Task: estimate the WC result for ZnAl4As4S (space group R3m) (remark: doubtful: it includes the strain energy of another functional's geometry).
Answer: formation enthalpy -0.53 eV atom⁻¹

Task: estimate the HSE12s result for CaBAsO$_{5}$ (space group P3$_{1}$21).
Answer: calculated band-gap energy 5.68 eV

Task: estimate the EV93 result for CuNbO$_{3}$ (space group R-3).
Answer: median energy of optical transitions 2.386 eV

Task: estimate the PBEsol result for MgTi3Fe4 (space group R-3m).
Answer: formation enthalpy -0.22 eV atom⁻¹

Q: What does LAK give for 2H-NbSe2 (space group P63/mmc) (remark: doubtful: it includes the strain energy of another functional's geometry)?
A: The formation enthalpy is -0.89 eV atom⁻¹.

Q: What does PBEsol give for Ca2CoCuN2 (space group Pmmm)?
A: The net magnetic moment μ is 0.00 μB/atom.

Task: estimate the OFR2 result for NbSn$_{2}$S$_{3}$Te$_{2}$Se (space group Cm).
Answer: mean density of states in a window of roughly ±0.2 eV centred on E$_{F}$ 0.354 states/eV per atom

Task: estimate the PBEsol result for Au$_{2}$TiF$_{6}$ (space group P-31m) (remark: doubtful).
Answer: average high-frequency dielectric constant 5.618 and n$_{∞}$ (orientational average) 2.370